DFT results

crystal	symmetry	theory	result
Sr₂Co(SeO₃)₃	P1̄	r²SCAN+U	mean Bader basin volume (Sr) 17.1 Å³; mean Bader basin volume (Co) 9.6 Å³; mean Bader basin volume (Se) 16.1 Å³; mean Bader basin volume (O) 15.0 Å³
Y₂Pd₃ZnGe₄	P4̄m2	DFT (r2SCAN)	mean Bader basin volume (Y) 16.0 Å³; mean Bader basin volume (Pd) 20.7 Å³; mean Bader basin volume (Zn) 14.2 Å³; mean Bader basin volume (Ge) 18.5 Å³
Tl₂Cu₂SnS₄	Ibam	DFT (r2SCAN)	mean Bader basin volume (Tl) 29.0 Å³; mean Bader basin volume (Cu) 13.5 Å³; mean Bader basin volume (Sn) 17.4 Å³; mean Bader basin volume (S) 26.2 Å³
GdNi₂GeSi	I4mm	DFT (r2SCAN)	mean Bader basin volume (Gd) 16.6 Å³; mean Bader basin volume (Ni) 13.8 Å³; mean Bader basin volume (Ge) 17.9 Å³; mean Bader basin volume (Si) 15.5 Å³
KAg2AmTe4	I4mm	r²SCAN+rVV10	mean Bader basin volume (K) 20.9 Å³; mean Bader basin volume (Ag) 20.8 Å³; mean Bader basin volume (Am) 22.9 Å³; mean Bader basin volume (Te) 35.7 Å³
Zr5Ni4P4	I4/m	DFT (r2SCAN)	mean Bader basin volume (Zr) 14.6 Å³; mean Bader basin volume (Ni) 11.9 Å³; mean Bader basin volume (P) 17.9 Å³
Pd₉AuTe₂	P4/mmm	DFT (r2SCAN)	mean Bader basin volume (Pd) 15.6 Å³; mean Bader basin volume (Au) 17.8 Å³; mean Bader basin volume (Te) 18.6 Å³
Nb3PN	Cmcm	DFT (r2SCAN)	mean Bader basin volume (Nb) 13.8 Å³; mean Bader basin volume (P) 17.4 Å³; mean Bader basin volume (N) 10.3 Å³
Sr₂PdGa₃Ge₄	P4̄m2	DFT (r2SCAN)	mean Bader basin volume (Sr) 19.2 Å³; mean Bader basin volume (Pd) 22.4 Å³; mean Bader basin volume (Ga) 18.9 Å³; mean Bader basin volume (Ge) 23.1 Å³
La₄IrSn	P2₁/m	DFT (r2SCAN)	mean Bader basin volume (La) 28.7 Å³; mean Bader basin volume (Ir) 34.7 Å³; mean Bader basin volume (Sn) 46.4 Å³
LaPdAuGe₂	P4/nmm	DFT (r2SCAN)	mean Bader basin volume (La) 21.9 Å³; mean Bader basin volume (Pd) 20.4 Å³; mean Bader basin volume (Au) 22.6 Å³; mean Bader basin volume (Ge) 17.9 Å³
Tl₈I₄Br₃F	C2/m	r²SCAN+rVV10	mean Bader basin volume (Tl) 32.4 Å³; mean Bader basin volume (I) 49.6 Å³; mean Bader basin volume (Br) 37.3 Å³; mean Bader basin volume (F) 17.3 Å³
Rh₂AgZn₃	Cmmm	DFT (r2SCAN)	mean Bader basin volume (Rh) 16.9 Å³; mean Bader basin volume (Ag) 16.1 Å³; mean Bader basin volume (Zn) 11.1 Å³
LaBi₅O₉	Cm	DFT (r2SCAN)	mean Bader basin volume (La) 18.1 Å³; mean Bader basin volume (Bi) 21.2 Å³; mean Bader basin volume (O) 14.7 Å³
MoRh₂	Pnma	DFT (r2SCAN)	mean Bader basin volume (Mo) 12.9 Å³; mean Bader basin volume (Rh) 14.8 Å³
Sr₂ZrTiO₆	Fm3̄m	DFT (r2SCAN)	mean Bader basin volume (Sr) 16.5 Å³; mean Bader basin volume (Zr) 9.6 Å³; mean Bader basin volume (Ti) 6.6 Å³; mean Bader basin volume (O) 13.5 Å³
Sr₂Pt₄CuAs₃	P4̄m2	DFT (r2SCAN)	mean Bader basin volume (Sr) 17.5 Å³; mean Bader basin volume (Pt) 22.8 Å³; mean Bader basin volume (Cu) 13.6 Å³; mean Bader basin volume (As) 18.2 Å³
Mn₂Pd₈S	Immm	DFT (r2SCAN)	mean Bader basin volume (Mn) 11.0 Å³; mean Bader basin volume (Pd) 16.5 Å³; mean Bader basin volume (S) 13.2 Å³
SrNi₂P₄	I4/mmm	DFT (r2SCAN)	mean Bader basin volume (Sr) 18.2 Å³; mean Bader basin volume (Ni) 13.4 Å³; mean Bader basin volume (P) 18.3 Å³
AgBiSeS	P6₃mc	r²SCAN+rVV10	mean Bader basin volume (Ag) 23.4 Å³; mean Bader basin volume (Bi) 22.8 Å³; mean Bader basin volume (Se) 27.6 Å³; mean Bader basin volume (S) 29.3 Å³
Sc₄As₃	I4̄3d	DFT (r2SCAN)	mean Bader basin volume (Sc) 12.0 Å³; mean Bader basin volume (As) 29.7 Å³
MgTa₅Ir₆	Immm	DFT (r2SCAN)	mean Bader basin volume (Mg) 4.6 Å³; mean Bader basin volume (Ta) 12.7 Å³; mean Bader basin volume (Ir) 20.0 Å³
Sr₃Ir₄Ge₄	Immm	DFT (r2SCAN)	mean Bader basin volume (Sr) 17.7 Å³; mean Bader basin volume (Ir) 25.3 Å³; mean Bader basin volume (Ge) 19.1 Å³
Sc₁₁Ag₄Al₉	Cmmm	DFT (r2SCAN)	mean Bader basin volume (Sc) 12.4 Å³; mean Bader basin volume (Ag) 25.9 Å³; mean Bader basin volume (Al) 25.1 Å³